compound & symmetry & theory & result \\
\hline
TiNiSi & F$\bar{4}$3m & PBE & hole mass (harmonic mean over directions) 1.103 m_e \\
GaBSb$_{2}$ & P3m1 & LDA & volume 22.4 Å³ per atom \\